When an F atom (bonded to Si of the surface) of reacted NF3 (split into F2N (on Ge) and F (on Si)) on dimer-reconstructed Si$_{0.5}$Ge$_{0.5}$(100) bearing OH on Si and H on Ge in all dimers, in an alternating left-right pattern along the row (adsorbed at a surface density of 0.82 × 10¹⁴ per cm²) is calculated with HSE06 ΔSCF on r²SCAN+rVV10 geometries (remark: not checked against measurements; one random arrangement of the alloy; other products may be lower), the F 1s XPS chemical shift referenced to the F atom bonded to N in the free NF$_3$ molecule is -4.85 eV. When the reaction SiCl3F* → SiCl2F* + Cl* on Si-terminated HfSi(210) (axes b < c < a) is calculated with harmonic transition-state theory on r²SCAN+rVV10//rev-vdW-DF2 (remark: the same calculation in rev-vdW-DF2 missed its lab check on barriers; the saddle is mainly another motion than the bond's breaking), the log10(k$_f$/s⁻¹) at 200 °C is 9.8, the log10(k$_f$/s⁻¹) at 300 °C is 10.3, the log10(k$_f$/s⁻¹) at 400 °C is 10.6, the log₁₀(k_−1/s⁻¹), reverse step, per site with θ = 1 for each reacting adsorbate, T = 300 °C is -7.7 and the log10 of the reactive sticking coefficient at 300 °C is -0.8. When an ordered monolayer of the alcohol C10H5F17O (R-OH → RO* + H*, R = 1H,1H,2H,2H-perfluorodecyl, H* on a surface anion) on clean (10$\bar{1}$0) facet of AlN is calculated with BEEF-vdW on rev-vdW-DF2 geometries (remark: this kind of calculation missed its lab check), the molecular areal density of lowest energy per molecule (candidates 2.16, 2.59 and 3.24) is 3.24 molecules/nm². When an F atom (in C4HF6; bonded to C, and to Hf of the surface) of reacted hexafluorobutadiene (turned into C4HF6 (with H from the slab, on Hf and O)) on hydroxyl-covered monoclinic HfO$_2$(001) with a bridging OH density of 7.6 × 10¹⁴ cm⁻² (adsorbed at a surface density of 0.95 × 10¹⁴ per cm²) is calculated with r²SCAN on r²SCAN+rVV10 geometries (remark: other products may be lower), the net Bader charge of the fluorine atom in the ground state is -0.66 e, the Bader charge on F in the core-hole state, including the charge of the hole is 0.02 e and the screening electrons gained by the adsorbate with the core hole (Bader count, which overstates charge transfer) is 0.14. When hafnium on the titanium site (Hf$_\text{Ti}$) in C1 N1 Ti2 in I4$_1$/amd (atomically ordered alloy) is calculated with PBEsol on r²SCAN geometries (remark: not checked against measurements), the defect formation energy of dissolved Hf, chemical potentials fixed by bulk Hf and bulk Ti is 0.34 eV. We ran PBEsol ΔSCF on r²SCAN+rVV10 geometries on a Y atom (in C10H10Y; bonded to 10 C, and to 2 O of the surface) of the adsorbed product of the step O-H* + YCp3 → O-Y(C5H5)2* + CpH on (101) face of alpha-cristobalite SiO$_2$ carrying 4.9 hydroxyls per square nanometre as single silanols (adsorbed at a surface density of 0.61 × 10¹⁴ per cm²) (remark: not checked against measurements; the product may have lower forms; less sure for a transition metal in a compound) and found that its core-level Y 3d5/2 binding-energy shift (relative to Y bonded to 15 C in gaseous YCp3) is -0.35 eV. When the reaction O-H* + O-Al(OiPr)2* → (O)2Al(OiPr)* + iPrOH (later ligand exchange; following O-H* + Al(OiPr)3 → O-Al(OiPr)2* + iPrOH; the grafted Al is bonded to one O and two OH of the surface) on hydroxylated α-Al$_2$O$_3$(0001) surface bearing 15.3 bridging OH per nm² (in-plane supercell area of 1.37 nm²) is calculated with HSE06-D3(BJ)//r²SCAN+rVV10 (remark: r2SCAN+rVV10 missed its lab check on barriers), the activation energy is 0.40 eV, the reverse barrier from the adsorbed products is 0.63 eV and the effective barrier with desorption included (largest climb from any state to a later one along the reaction path) is 0.89 eV. When a complex of interstitial hydrogen and yttrium on the hafnium site (H$_\text{i}$–Y$_\text{Hf}$) in zircon-type HfSiO$_4$ (charge 0, atom: Y with 8 O at 2.15 to 2.40 Å and 1 H at 2.53 Å, part of the defect) is calculated with PBEsol ΔSCF on r²SCAN geometries (remark: such values missed their lab check, which had only other elements), the Y 3d core-level shift with respect to Y_Hf in the -1 charge state is 0.49 eV.